Calculated properties

Ti2N (P42/mnm), dissolved In, rich limits set by the pure elements or spontaneous vacancies, ignoring other compounds / RPBE on r²SCAN geometries (remark: the same calculation in r2SCAN missed its lab check; this route is in doubt) / equilibrium activation energy of diffusion by Ti vacancies, from its most stable site (Ti-rich) 4.70 eV / equilibrium activation energy of diffusion by Ti vacancies, from its most stable site (N-rich) 2.93 eV
Ti5Si3 (P63/mcm), Rh solute, rich limits from the elemental reference phases or the onset of spontaneous vacancy formation, neglecting secondary compound phases / RPBE on r²SCAN geometries (remark: the same calculation in r2SCAN missed its lab check) / equilibrium activation energy of diffusion by Ti vacancies, from its most stable site (Ti-rich) 5.89 eV / equilibrium activation energy of diffusion by Ti vacancies, from its most stable site (Si-rich) 3.79 eV